Computed values

According to PBEsol, Ba₂SrGa₂O₆ in C2/m, monoclinic has an atomic volume of 17.0 Å^3/atom. According to MACE-MPA-0+D3(BJ) (machine-learned potential), CuAgTe₄O₁₀ in P1̄, triclinic has an atomic volume of 14.6 Å^3/atom. According to PBEsol, HfRh₂Ni in P4/mmm, tetragonal has an atomic volume of 14.1 Å^3/atom. At the r²SCAN+SOC level, CdZn4Se4Te in R3m (+1.6% biaxial strain in the (11-20) plane) shows an atomic volume of 25.5 Å^3/atom.